First-principles data

According to DD-PBE0 on HSE06 geometries, the carbon-yttrium pair (CN–YAl) in AlN (charge state 0, total spin 1/2, approximate point group C3v) has a summed spin population Σρ(Al) of 0.04 electrons, a summed spin population Σρ(C) of 0.70 electrons, a summed spin population Σρ(N) of 0.16 electrons and a summed spin population Σρ(Y) of 0.10 electrons.